| formula | case | functional | remark | log10 of the first-order rate constant for reaction of the adsorbed species, in s⁻¹, at 250 °C | log10 of the probability of reaction per gas-surface collision at 250 °C |
|---|---|---|---|---|---|
| non-crystalline SiO2 with 4.1 surface OH groups per square nanometer | reaction [C4H9O3P]H* + Mo(NtBu)2(NMe2)2 → [C4H9O3P]Mo(NtBu)2(NMe2)* + HNMe2 (Mo(NtBu)2(NMe2)2 = bis(tert-butylimido)bis(dimethylamido)molybdenum) at a full inhibitor layer of butylphosphonic acid (bound by BuPO3H2 + OH* → PC4H10O3* + H2O; 3.4 per nm²), in-plane cell area 1.45 nm², pressure of the gas 10 Pa | transition-state theory on optB88-vdW//r2SCAN+rVV10 | not checked against measurements; from a constrained structure, not a true saddle; one patch of a glass that a learned potential made; the slab has a lower form; with estimated vibrations | 8.1 | -0.5 |